First-principles data

| formula | system | method | remark | result |
|---|---|---|---|---|
| amorphous InGaZnO4 of low density (5.24 g/cm³) | O atom (neighbours Ga at 1.84 Å (which has 3 O), Ga at 1.85 Å (4 O), Zn at 2.13 Å (4 O); 3.32 Å from the defect) at an O vacancy (charge +1; the missing O was bonded to 2 Ga and 1 Zn; nearest metals Ga at 1.8 Å, Zn at 2.1 Å, Ga at 2.7 Å, Zn at 3.1 Å and Zn at 3.6 Å) | DFT (r2SCAN) | a learned potential made the glass; this form is never the stable one in HSE06 | s-channel spin population in the atom's projector augmented-wave sphere 0.005 electrons; p spin population ρp inside the atom's PAW sphere 0.050 electrons |
| isolated neutral Re–Pb atom pair | lowest state identified, negative values mean the lead end is negative | scalar-relativistic r²SCAN | - | μ(R = 1.6 Å) 0.72 D; μ(R = 1.8 Å) 0.18 D; μ(R = 2 Å) -0.74 D; μ(R = 2.2 Å) -1.08 D; μ(R = 2.4 Å) -1.14 D |
| surface reaction CHCHCHCCH_ads → CHCHCHC_ads + CH_ads at the Co/Si-terminated (100) surface of CoSi | - | optB88-vdW//rev-vdW-DF2 | the same calculation in rev-vdW-DF2 missed its lab check | barrier height from the adsorbed reactant to the transition state 1.28 eV |
| gaseous W(SiH3O)(OH)Cl2 | - | PBE0-D3(BJ)//ωB97X-D3(BJ) | strong spin-orbit coupling is left out | ΔEST (singlet minus triplet) 27.6 kJ/mol |
| reaction NH3* → NH2* + H* on Ru(0001) precovered with 1.3 dmpd per nm² | 1.59 nm² cell, dmpd: 2,4-dimethylpentadienyl | RPBE//rev-vdW-DF2 | any barrier to entering the layer is left out | transition-state energy relative to the gas-phase reactant 0.88 eV |
| Mn adatom on a free-standing 1H-WS₂ monolayer with two neighbouring V_S2 column vacancies, top and bottom S missing in each | at the relaxed adatom position | r²SCAN+rVV10 | this method missed its lab check | vertical distance from the sheet midplane 1.90 angstrom |
| MoO₂(ads) → MoO(ads) + O(ads) on the Mo(111) surface | - | harmonic transition-state theory on r²SCAN+rVV10//rev-vdW-DF2 | the same calculation in rev-vdW-DF2 missed its lab check on barriers | log10 of the forward rate coefficient in s⁻¹ at 200 °C 0.0; log10 of the forward rate coefficient in s⁻¹ at 300 °C 2.3; log10 of the forward rate coefficient in s⁻¹ at 400 °C 3.9; log10(k_rev/s⁻¹) at 300 °C, per site at unit coverages 6.6 |
| monoclinic HfO₂ | defect pair of the O self-interstitial and the O self-interstitial, q = -1, S = 1/2, approximately C1 symmetry | hybrid DFT (HSE06) | this charge is never the stable one | sum of Hf atomic spin populations -0.04 electrons; sum of O atomic spin populations 1.04 electrons |
| gaseous Hf(OH)3 | name: trihydroxohafnium | B2GP-PLYP-D3(BJ)//ωB97X-D3(BJ) | not checked against measurements | IE_v 6.62 eV; adiabatic ionisation potential (AIP) 6.42 eV; vertical electron affinity EA_v 0.33 eV; EA_ad 0.46 eV; VDE of the anion 1.12 eV |
| gas-phase reaction BMe2(NMe2) → BMe(NMe2) + Me | - | ωB97M-V//PBE0-D3(BJ) | not checked against measurements | bond dissociation enthalpy at 298 K 433.2 kJ/mol; reaction free energy at 298 K and 1 bar 384 kJ/mol; reaction free energy at 500 K and 1 bar 349 kJ/mol; reaction free energy at 700 K and 1 bar 315 kJ/mol |
| 1.5×10²¹ cm⁻³ B-doped Si₃Ge (P-4m2 host, Ge-site dopant fraction 12.5%) | ordered alloy, periodically repeated neutral dopants, lattice constants fixed at the undoped r2SCAN values, no SOC | HSE06 on r²SCAN geometries | not checked against measurements | depth of EF below the valence-band edge for rigid undoped-host bands with the same hole count 0.423 eV; N(EF) of the undoped host with rigid bands at the same hole concentration 5.9e+21 per eV per cm³ |
| phosphosilicate glass (PSG) with P:Si = 1:8 (Si₃₂P₄O₇₄ model) | one CO2 molecule, at the minimum-energy site of one simulation cell, centre 2.86 Å from the closest atom of the guest-free glass, closest contact C···O = 2.83 Å | r²SCAN on r²SCAN+rVV10 geometries | not checked against measurements; the glass is a bond-switching model | E_sol (vs. free gas, < 0 if bound) -0.14 eV |
| NH adsorbed on Si/Ti-terminated Ti₅Si₃(0001) | lateral cell area: 1.44 nm² | optB88-vdW//rev-vdW-DF2 | not checked against measurements; its magnetic state may differ from rev-vdW-DF2's; the program warned about an electronic state | adsorbate formation energy averaged over the layer, 2.8 nm⁻², with chemical potentials set by NH₃(g) and H₂(g) -1.67 eV |
| amorphous indium gallium zinc oxide with an atomic ratio of In:Ga:Zn = 5:1:3 | In atom (neighbours O at 2.08, 2.12, 2.14 and 2.29 Å; nearest metal Ga at 2.99 Å; 1.94 Å from the defect) with the most spin in its sphere at an O vacancy (charge +1; the missing O was bonded to 3 In and 1 Zn; nearest metals In at 1.9 Å, In at 2.1 Å, In at 2.7 Å, Zn at 2.7 Å and In at 3.6 Å) | DFT (r2SCAN) | a learned potential made the glass; it may ionize in a larger cell; this form is never the stable one in HSE06 | s-channel spin population in the atom's projector augmented-wave sphere 0.079 electrons; p spin population ρp inside the atom's PAW sphere 0.069 electrons; atomic d spin population ρd within the PAW radius 0.007 electrons |
| gas-phase reaction HfCl4 + SiH(NH2)3 → HfHCl3 + SiCl(NH2)3 | second reactant: a molecular model of a hydride on nitride; surface modeled: silicon nitride | ωB97M-V//ωB97X-D3(BJ) | not checked against measurements; the saddle lies below the separated products; another of the model's groups binds in the highest saddle, which may lie too low; a lower saddle may exist | Δ‡H at 298 K (singlet PES, referenced to separated reactants) -7.0 kJ/mol |
| wurtzite GaN doped with 8.33% Gd on the cation sites | (0001) film, +1% biaxial strain, Ga₄₄Gd₄N₄₈ SQS cell, homogeneous polarization switching via the h-BN-like structure | DFT-LDA | not checked against measurements | switching barrier Eb 463.6 meV per formula unit; energy of the switched state relative to the initial state, with the dopant sites unchanged 0.4 meV per formula unit |